Calculated properties

Formula & System & Functional & Remark & ΔE$_{a}$,app (covered − clean), with gas-phase reference states [eV] \\
\hline
(CH₃)₂NNH₂* dissociation to N(CH₃)₂* + NH₂* on Ru(0001) with 2.5 acac/nm² preadsorbed & 1.59 nm² cell, acac: acetylacetonate & RPBE//rev-vdW-DF2 & the clean surface's cell may differ in width & 0.66 \\